Calculated properties

formula	space group	method	remark	formation energy [eV per atom]
AgCuBaO2	C2/c	r2SCAN+rVV10	-	-1.4
Ag8Cr	I4/mmm	SevenNet-l3i5 (machine-learned potential)	-	0.1
Pt3PdSr4As4	C2	optB88-vdW	doubtful: it includes the strain energy of another functional's geometry	-1.0
ZnCd3S3Te	R3m	PET-MAD-S 1.6 (machine-learned potential)	-	-0.8
NbTa2SiC4	P3m1	RPA@r2SCAN	-	0.0
AlPt2Mg	I4/mmm	hybrid DFT (HSE06)	-	-1.1
NiCuZnAl	P4mm	MS-PBEl	-	-0.3
MoGa	Cmcm	DFT (r2SCAN)	-	0.1
Ru2MoNb3	P4/mmm	PET-OMat-S (machine-learned potential)	-	-0.2
ZnSc3C	P63/m	DFT-LDA	doubtful: it includes the strain energy of another functional's geometry	-0.4
Cu2WTi5	I4/mmm	DFT (r2SCAN)	-	0.0
TiZrGe2O8	Immm	RPA@r2SCAN	-	-2.6
TaAlO4	F-43m	RPA@r2SCAN	-	-3.0
NiRhMo2	P4/mmm	hybrid DFT (HSE06)	doubtful: it includes the strain energy of another functional's geometry	0.0
Au3PSe4	I-42m	DFT (r2SCAN)	-	0.1
NiAlO3	R-3	DFT (PBEsol)	-	-1.9
Mo2Ni4Al3Ga3	I4/mmm	r2SCAN+rVV10	-	-0.4
Pb2FeKO6	R3	r2SCAN+rVV10	not the ground state	-1.3
Rb2TiCl2I4	C2/m	DFT (r2SCAN)	-	-1.6
Nb2GaCrO8	C2/m	hybrid DFT (HSE06)	-	-2.4
SnNb4Zr4Ge3	Amm2	PET-OMat-S (machine-learned potential)	-	-0.6
FeMn3Sc2	R-3m	hybrid DFT (HSE06)	doubtful	0.1
Ga3In3Se2STe3	P1	r2SCAN+D3(BJ)	-	-0.5
AsSO3F	P21/m	DFT-LDA	-	-1.4